First-principles data

Q: What does HSE06 give for La$_{Nd}$ in tetragonal NdBi$_2$O$_4$I in P4/mmm, #123 (on 1 of 4 sublattice sites)?
A: The density of states within about 0.4 eV of the Fermi energy is 0.000 states/eV per atom, the net magnetic moment of the simulation cell (spin only) is 9 μB and the highest spin magnetic moment among all atomic sites is 2.924 μB.

Q: What does PBEsol give for Ta$_{Cu}$ in tetragonal CaCuO$_2$ in P4/mmm, #123 (on 1 of 8 sublattice sites)?
A: The density of states within about 0.4 eV of the Fermi energy is 0.197 states/eV per atom.

Task: estimate the LDA result for a neutral C vacancy in Ti4C2AsSe in P-6m2 (32-atom cell).
Answer: density of states within about 0.4 eV of the Fermi energy 0.510 states/eV per atom

Q: What does vdW-DF3-opt1 give for orthorhombic Sr$_3$Mg$_9$Zn$_2$ in Immm, #71?
A: The density of states within about 0.4 eV of the Fermi energy is 0.605 states/eV per atom.